DFT results

crystal	case	theory	remark	principal value of A(⁴⁷Ti) with the smallest magnitude [MHz]	principal titanium-47 hyperfine parameter of intermediate magnitude [MHz]	principal value of A(⁴⁷Ti) with the largest magnitude [MHz]	core-polarization contribution to the ⁴⁷Ti isotropic hyperfine coupling [MHz]
rutile (TiO₂)	substitutional technetium on the titanium site (Tc(Ti)), charge -2, spin 3/2, about Cs symmetry, nucleus: Ti with 6 O at 2.00 to 2.03 Å, 3.58 Å from the atom with the most spin	HSE06	hardly checked against measurements for such a metal; this charge is never the stable one; much of the isotropic part may be the PAW potential's error; the orbital term is left out, and may be large	2.86	6.82	18.2	16.1